Calculated properties

Pd2PtSeS5, sheet; PBEsol (remark: doubtful: the cell and its end members may not have kept one structure); ΔE_mix vs. isostructural 2D Pt3SeS5 and 2D Pd3SeS5 0.037 meV per atom
Pt2PdSeS5, 2D slab; PET-OMAD-S+D3(BJ) (machine-learned potential) (remark: doubtful: the cell and its end members may not have kept one structure); ΔE_mix vs. isostructural 2D Pt3SeS5 and 2D Pd3SeS5 -2.781 meV per atom